First-principles data

compound, case, method, remark, ΔE_B(Ga 2p3/2) relative to the substrate line [eV]
amorphous InGaZnO4 with 6.9 OH per nm², "surface Ga atom (bonded to 3 O, and to Cl of the adsorbate; 1.2 Å below the adsorbate-free surface's top heavy atom) beside reacted SiHCl3 (split into Cl2HSi (on O) and Cl (on Ga)), coverage 0.86 per nm²", HSE06 ΔSCF on r²SCAN+rVV10 geometries, "its lab check passed, but had no case like this; one small patch, and a learned potential made the glass; the surface is metastable, as it has a lower form; other products may be lower", 0.78